Simulation summary

compound, space group, theory, interband ε2 averaged over 800–2500 nm
MgZrRh, #62, DFT-r2SCAN, 47
Ir2ZrGa, #139, DFT-r2SCAN, 5.9